Simulation summary

r2SCAN run on BaRh2P2 (I4/mmm) finished: ΔEf = -1.10 eV atom⁻¹
HSEsol run on Ba1 Bi2 Mg2 (P-3m1, trigonal) finished: calculated Eg^dir = 1.14 eV, calculated E_gap with SO coupling = 0.50 eV, density ρ = 6.03 g/cm^3, energy relative to the most stable decomposition products = -97 meV/atom [measured: density = 5.95 g/cm³ (Al2CaSi2 type, X-ray density)]
HSEsol run on Ag1 Ga1 S4 Si1 (I-4, tetragonal) finished: average volume per atom = 21.5 A^3/atom
PBE run on Cu1 Mn1 Si2 Th1 (P4_2/mmc, tetragonal) finished: site magnetic moment (max.) = 2.33 μB, magnetization = 0.00 T, absolute spin polarisation at the Fermi level = 0.0 %, FM stabilisation energy against the most favourable competing order = -1 meV per magnetic atom